1. monoclinic F5 Fe3 O1 [P21]: r²SCAN+U number of electrons in occupied 3d states per Fe atom 6.0, mean energy of the filled iron 3d states measured from the valence band edge -4.37 eV, number of electrons in occupied 2p states per O atom 5.2, mean energy of the filled oxygen 2p states measured from the valence band edge -3.32 eV, number of electrons in occupied 2p states per F atom 5.7, mean energy of the filled fluorine 2p states measured from the valence band edge -5.62 eV
2. Fe2Ni3Pd4 [C2/m]: r2SCAN formation energy per atom -0.05 eV atom⁻¹
3. orthorhombic In1 Mg1 Sc1 Se3 [Cmcm]: HSE06 calculated energy gap 1.89 eV
4. monoclinic C18H16BNO4 [Cc]: HSE06 calculated energy gap 3.15 eV
5. NbFe [Pm-3m]: r2SCAN small-sphere absorption in water over the 400–700 nm range 11 μm²/μm³, small-sphere absorption in water over the 700–1350 nm range 4.1 μm²/μm³
6. LaY2ScIn4 [R-3m]: r2SCAN ħω_p (intraband, unscreened) 3.61 eV, energy of the lowest plasmon mode 12.26 eV, plasmonic figure of merit −ε′/ε″ at 633 nm 0.24, percentage of solar radiation absorbed by an opaque slab 40 %, visible transmittance T_vis at a film thickness of 10 nm 21 %, width of the hyperbolic frequency range 0.00 eV
7. orthorhombic Al1 As2 Fr2 Li1 [Ibam]: r²SCAN+rVV10 electric field gradient (EFG) V_zz at francium nuclei -5.12 ×10²¹ V/m², electric field gradient asymmetry η at the francium nucleus 0.87, electric field gradient (EFG) V_zz at lithium nuclei 0.127 ×10²¹ V/m², electric field gradient asymmetry η at the lithium nucleus 0.10, absolute value of eQV_zz/h at the lithium nucleus 0.123 MHz, highest nuclear quadrupole resonance frequency of lithium 0.062 MHz
8. monoclinic Ag3 Zn7 [C2/m]: r2SCAN formation energy per atom -0.01 eV atom⁻¹
9. orthorhombic B6 Er2 Re1 [Pbam]: r2SCAN density of electronic states at ε_F 0.19 per eV per atom
10. NiAu4Zn2 [I4/mmm]: r2SCAN partial DOS of Ni 3d states at E_F per eV and Ni atom 0.36, partial DOS of Au 5d states at E_F per eV and Au atom 0.063, partial DOS of Zn 3d states at E_F per eV and Zn atom 0.003
11. SrFe4Sn6 [Fmm2]: r2SCAN avg. Bader charge (Sr) 1.33 e, avg. Bader charge (Fe) -0.02 e, avg. Bader charge (Sn) -0.21 e
12. SrNiPu2N4 [Cmcm]: r2SCAN site-resolved magnetic moment (Ni) -0.97 μB, site-resolved magnetic moment (Pu) 3.45 μB
13. rhombohedral B2 Ca1 O6 Sr2 [R-3m]: r2SCAN avg. Bader charge (Sr) 1.64 e, avg. Bader charge (Ca) 1.60 e, avg. Bader charge (B) 2.40 e, avg. Bader charge (O) -1.61 e
14. hexagonal Mn6 Si6 Y1 [P6/mmm]: r2SCAN C11 307 GPa, C12 80.2 GPa, C13 59.1 GPa, C33 399 GPa, C44 111 GPa
15. SrNi2In9 [P6/mmm]: r2SCAN number of electrons in occupied 3d states per Ni atom 8.9, occupied Ni 3d band center relative to the Fermi level -2.24 eV, number of electrons in occupied 5s states per In atom 1.2, occupied In 5s band center relative to the Fermi level -5.70 eV, number of electrons in occupied 5p states per In atom 2.1, occupied In 5p band center relative to the Fermi level -3.69 eV
16. tetragonal Cu2 Pd3 Zn1 [P4/mmm]: r2SCAN small-sphere absorption in water over the 400–700 nm range 20 μm²/μm³, small-sphere absorption in water over the 700–1350 nm range 4.5 μm²/μm³
17. hexagonal Co3 Mg2 Si1 [P63/mmc]: r2SCAN average volume per atom 13.2 Å3/atom
18. Sc2Ga2Al [P4/mbm]: r2SCAN absolute value of eQV_zz/h at the gallium nucleus 27.6 MHz, highest nuclear quadrupole resonance frequency of gallium 14.5 MHz, electric field gradient (EFG) V_zz at aluminum nuclei 0.08 ×10²¹ V/m², electric field gradient asymmetry η at the aluminum nucleus 0.00, absolute value of eQV_zz/h at the aluminum nucleus 0.266 MHz, highest nuclear quadrupole resonance frequency of aluminum 0.080 MHz
19. cubic Ba2 Mg1 Sn1 [Fm-3m]: r2SCAN perceptual lightness L* 83, a* value -9, CIELAB yellow-blue coordinate b* 1, CIELAB chroma 9
20. triclinic C6H14Cl3N2NaO8 [P-1]: r²SCAN+rVV10 number of electrons in occupied 1s states per H atom 0.4, mean energy of the filled hydrogen 1s states measured from the valence band edge -7.51 eV, number of electrons in occupied 3p states per Cl atom 5.0, mean energy of the filled chlorine 3p states measured from the valence band edge -3.52 eV
21. hexagonal Cu1 Hf5 Sn3 [P63/mcm]: r2SCAN formation energy per atom -0.42 eV atom⁻¹
22. cubic Er3 P6 Pd20 [Fm-3m]: r2SCAN reflectivity (450 nm) 41 %, reflectivity (550 nm) 46 %, reflectivity (633 nm) 51 %, reflectivity (650 nm) 52 %
23. CoHf2N2 [I4/mmm]: r2SCAN calculated energy gap 0.00 eV
24. Ti4Mn [I4/m]: r2SCAN reflectivity (450 nm) 58 %, reflectivity (550 nm) 54 %, reflectivity (633 nm) 54 %, reflectivity (650 nm) 53 %